Simulation summary

* the gas-phase reaction TaF4(NiPr2) → TaF4 + NiPr2: PBE0-D3(BJ) R(Ta-N_LG) in the reactant, LG = leaving group 1.914 angstrom, Wiberg-Mayer bond order to the leaving group (total) 1.18, inverse compliance constant of the breaking bond 438 N/m, Σq_Bader over the atoms of the leaving ligand, reactant state -0.34 e, bond snapping energy (electronic, unrelaxed fragments) 447 kJ/mol